{"compound": "isolated Cu adatom on Cu(100) with 0.25 ML of In substituted into the surface layer", "method": "transition-state theory on PBEsol with r2SCAN+rVV10's prefactor", "remark": "not checked against measurements; the adatom is metastable, as it's lower once it enters or rearranges the surface; the added element's arrangement is assumed; the prefactor is assumed, and may be tenfold off", "rate per path of exchange with a surface atom (25 °C) [s⁻¹]": 5.3e+07, "rate per path of exchange with a surface atom (100 °C) [s⁻¹]": 5.5e+08, "rate per path of exchange with a surface atom (250 °C) [s⁻¹]": 7.9e+09, "rate per path of exchange with a surface atom (400 °C) [s⁻¹]": 3.5e+10}
{"compound": "Cu adatom on pseudomorphic 2 ML Ag/Mo(110)", "method": "transition-state theory on RPBE with r2SCAN+rVV10's prefactor", "remark": "not checked against measurements; the added element's arrangement is assumed; the prefactor is assumed, and may be tenfold off", "rate per path of exchange with a surface atom (25 °C) [s⁻¹]": 770000, "rate per path of exchange with a surface atom (100 °C) [s⁻¹]": 1.6e+07, "rate per path of exchange with a surface atom (250 °C) [s⁻¹]": 5.3e+08, "rate per path of exchange with a surface atom (400 °C) [s⁻¹]": 3.7e+09}
{"compound": "single Mo adatom on the Ru_0.75Ag_0.25 top layer of Ru(0001)", "method": "transition-state theory on RPBE with PBEsol's prefactor", "remark": "not checked against measurements; the added element's arrangement is assumed; the prefactor is assumed, and may be tenfold off", "rate per path of exchange with a surface atom (25 °C) [s⁻¹]": 1.3e-17, "rate per path of exchange with a surface atom (100 °C) [s⁻¹]": 1e-11, "rate per path of exchange with a surface atom (250 °C) [s⁻¹]": 5.6e-05, "rate per path of exchange with a surface atom (400 °C) [s⁻¹]": 0.31}
{"compound": "a single Mo adatom on Al(110)", "method": "transition-state theory on r2SCAN+rVV10", "remark": "this method missed its lab check on barriers; the adatom is metastable, as it's lower once it enters or rearranges the surface; the prefactor is assumed, and may be tenfold off", "rate per path of exchange with a surface atom (25 °C) [s⁻¹]": 2.6e+10, "rate per path of exchange with a surface atom (100 °C) [s⁻¹]": 7.4e+10}
{"compound": "Mo adatom on Rh(110)", "method": "transition-state theory on PBEsol", "remark": "the same calculation in r2SCAN+rVV10 missed its lab check on barriers; the adatom is metastable, as it's lower once it enters or rearranges the surface; the prefactor is assumed, and may be tenfold off", "rate per path of exchange with a surface atom (25 °C) [s⁻¹]": 58000, "rate per path of exchange with a surface atom (100 °C) [s⁻¹]": 1.9e+06, "rate per path of exchange with a surface atom (250 °C) [s⁻¹]": 1e+08, "rate per path of exchange with a surface atom (400 °C) [s⁻¹]": 9.1e+08}
{"compound": "single adatom of Co on the Ta(110) substrate capped with one pseudomorphic Ti layer", "method": "transition-state theory on r2SCAN+rVV10 with PBEsol's prefactor", "remark": "not checked against measurements; functionals disagree on its spin; the added element's arrangement is assumed; the prefactor is assumed, and may be tenfold off", "rate per path of exchange with a surface atom (25 °C) [s⁻¹]": 1.9e-06, "rate per path of exchange with a surface atom (100 °C) [s⁻¹]": 0.0079, "rate per path of exchange with a surface atom (250 °C) [s⁻¹]": 100, "rate per path of exchange with a surface atom (400 °C) [s⁻¹]": 19000}
{"compound": "Mo adatom on Mg(0001)", "method": "transition-state theory on PBEsol with r2SCAN+rVV10's prefactor", "remark": "the same calculation in r2SCAN+rVV10 missed its lab check on barriers; the prefactor is assumed, and may be tenfold off", "rate per path of exchange with a surface atom (25 °C) [s⁻¹]": 2.8e+09, "rate per path of exchange with a surface atom (100 °C) [s⁻¹]": 9.2e+09, "rate per path of exchange with a surface atom (250 °C) [s⁻¹]": 3.6e+10}
{"compound": "a single Cu adatom on Ir(110)", "method": "transition-state theory on RPBE with PBEsol's prefactor", "remark": "the same calculation in r2SCAN+rVV10 missed its lab check on barriers; the prefactor is assumed, and may be tenfold off", "rate per path of exchange with a surface atom (25 °C) [s⁻¹]": 4.8e-09, "rate per path of exchange with a surface atom (100 °C) [s⁻¹]": 7.1e-05, "rate per path of exchange with a surface atom (250 °C) [s⁻¹]": 4.1, "rate per path of exchange with a surface atom (400 °C) [s⁻¹]": 1800}
{"compound": "single adatom of Mo on the W(110) substrate capped with one pseudomorphic Au layer", "method": "transition-state theory on RPBE with r2SCAN+rVV10's prefactor", "remark": "not checked against measurements; the added element's arrangement is assumed; the prefactor is assumed, and may be tenfold off", "rate per path of exchange with a surface atom (25 °C) [s⁻¹]": 3.5e+07, "rate per path of exchange with a surface atom (100 °C) [s⁻¹]": 3.2e+08, "rate per path of exchange with a surface atom (250 °C) [s⁻¹]": 3.9e+09, "rate per path of exchange with a surface atom (400 °C) [s⁻¹]": 1.6e+10}